{"formula": "indium gallium oxide (amorphous, 2 In per 1 Ga)", "case": "Ga atom (bonded to 6 O; 3.94 Å from the defect) at interstitial H (charge -1; as H on metal; nearest metals In at 1.9 Å, In at 1.9 Å, Ga at 2.6 Å, In at 3.2 Å and Ga at 3.3 Å)", "xc": "r²SCAN", "remark": "such values missed their lab check; a learned potential made the glass; usually not the lowest form at this charge; includes a lasting rearrangement of the glass", "quadrupole coupling C_Q of ⁷¹Ga [MHz]": -12.8, "field-gradient asymmetry η": 0.78}
{"formula": "In-Ga-Zn oxide (amorphous, 2:3:1 metal atomic ratio)", "case": "Ga atom (bonded to 4 O at 1.82 to 1.93 Å), no defects, quench #3", "xc": "LAK on r2SCAN geometries", "remark": "such values missed their lab check; a learned potential made the glass", "quadrupole coupling C_Q of ⁷¹Ga [MHz]": 20.4}
{"formula": "In-Ga-Zn oxide (amorphous, 1:4:1 metal atomic ratio)", "case": "Ga atom (bonded to 4 O at 1.80 to 1.88 Å), no defects, quench #3", "xc": "r2SCAN with semicore states", "remark": "such values missed their lab check; a learned potential made the glass", "quadrupole coupling C_Q of ⁷¹Ga [MHz]": -14.1}
{"formula": "In-Ga-Zn oxide (amorphous, 1:3:2 metal atomic ratio)", "case": "Ga atom (bonded to 4 O; 3.13 Å from the defect) at interstitial H (charge -1; as H on metal; nearest metals Ga at 1.8 Å, Zn at 1.8 Å, Zn at 2.8 Å, In at 2.9 Å and Ga at 3.1 Å)", "xc": "LAK on r2SCAN geometries", "remark": "such values missed their lab check; a learned potential made the glass; usually not the lowest form at this charge", "quadrupole coupling C_Q of ⁷¹Ga [MHz]": -17.5}
{"formula": "amorphous Ga2O3 (a-Ga2O3)", "case": "Ga atom (bonded to 4 O; 3.27 Å from the defect) at an O vacancy holding one H (charge +1; as H on metal; the missing O was bonded to 3 Ga; nearest metals Ga at 1.6 Å, Ga at 2.8 Å, Ga at 3.0 Å, Ga at 3.1 Å and Ga at 3.3 Å)", "xc": "LAK on r2SCAN geometries", "remark": "such values missed their lab check; a learned potential made the glass", "quadrupole coupling C_Q of ⁷¹Ga [MHz]": 13.1}
{"formula": "In-Ga-Zn oxide (amorphous, 1:2:1 metal atomic ratio)", "case": "Ga atom (with a share of the trapped electrons; neighbours O at 1.91, 1.92 and 1.93 Å; nearest metal Ga at 2.57 Å; 1.44 Å from the defect) at an O vacancy (charge 0; the missing O was bonded to 1 In and 2 Ga; nearest metals Ga at 1.4 Å, Ga at 1.5 Å, In at 3.3 Å, In at 3.4 Å and Ga at 3.5 Å)", "xc": "LAK on r2SCAN geometries", "remark": "such values missed their lab check; a learned potential made the glass; includes a lasting rearrangement of the glass", "quadrupole coupling C_Q of ⁷¹Ga [MHz]": 25.6, "field-gradient asymmetry η": 0.83}
{"formula": "gallium zinc oxide (amorphous, 5 Ga per 1 Zn)", "case": "Ga atom (bonded to 4 O; 3.51 Å from the defect) at an O vacancy (charge 0; the missing O was bonded to 3 Ga; nearest metals Ga at 1.5 Å, Ga at 1.8 Å, Ga at 2.4 Å, Zn at 3.2 Å and Ga at 3.5 Å)", "xc": "LAK on r2SCAN geometries", "remark": "such values missed their lab check; a learned potential made the glass; the sign means little, as η is near 1", "quadrupole coupling C_Q of ⁷¹Ga [MHz]": -21.1}
{"formula": "In-Ga-Zn oxide (amorphous, 2:1:2 metal atomic ratio)", "case": "Ga atom (bonded to 4 O at 1.84 to 1.89 Å), no defects, quench #5", "xc": "LAK on r2SCAN geometries", "remark": "such values missed their lab check; a learned potential made the glass", "quadrupole coupling C_Q of ⁷¹Ga [MHz]": 27.0}
{"formula": "In-Ga-Zn oxide (amorphous, 1:3:6 metal atomic ratio)", "case": "Ga atom (bonded to 4 O at 1.83 to 1.91 Å) (the higher in coupling of 2 such), no defects, quench #5", "xc": "r2SCAN with semicore states", "remark": "such values missed their lab check; a learned potential made the glass", "quadrupole coupling C_Q of ⁷¹Ga [MHz]": 15.1}
{"formula": "amorphous Ga-Zn oxide (Ga:Zn = 2:1)", "case": "Ga atom (bonded to 4 O; 3.34 Å from the defect) at an O vacancy with one H 2.2 Å away (charge -1; as H on metal; the missing O was bonded to 2 Ga and 1 Zn; the metals nearest to the vacant site are Ga at 1.2 Å, Zn at 1.9 Å, Ga at 2.4 Å, Ga at 2.7 Å and Zn at 3.1 Å)", "xc": "LAK on r2SCAN geometries", "remark": "such values missed their lab check; a learned potential made the glass; metals trap two of the electrons", "quadrupole coupling C_Q of ⁷¹Ga [MHz]": 22.4}
{"formula": "indium gallium oxide (amorphous, 1 In per 5 Ga)", "case": "Ga atom (bonded to 4 O at 1.81 to 1.91 Å), no defects, quench #8", "xc": "LAK on r2SCAN geometries", "remark": "such values missed their lab check; a learned potential made the glass", "quadrupole coupling C_Q of ⁷¹Ga [MHz]": -15.2}
{"formula": "indium gallium oxide (amorphous, 1 In per 2 Ga)", "case": "Ga atom (bonded to 4 O; 3.70 Å from the defect) at interstitial H (charge -1; as a hydroxyl; nearest metals Ga at 2.5 Å, In at 2.7 Å, Ga at 2.8 Å, Ga at 3.0 Å and In at 3.1 Å)", "xc": "r²SCAN", "remark": "such values missed their lab check; a learned potential made the glass; metals trap two of the electrons, and in HSE06 such forms are almost never as stable as charge +1; the sign means little, as η is near 1", "quadrupole coupling C_Q of ⁷¹Ga [MHz]": -23.9, "field-gradient asymmetry η": 0.98}